Within r2SCAN, Na2HfF6 (P-62m) is found to have a density of 5.68 g/cm³, an energy above competing phases of 24 meV/atom and a cohesive energy of 5.18 eV/atom.